Calculated properties

Formula	System	Method	Remark	Lowest segregation energy, referenced to a substitutional site in bulk RuAl (negative values favour segregation) [eV]
tin atom replacing aluminum at the Σ3 [11̄0](111) symmetric tilt grain boundary in RuAl of CsCl type	one solute atom per 0.62 nm²	PBEsol	not checked against measurements	-0.28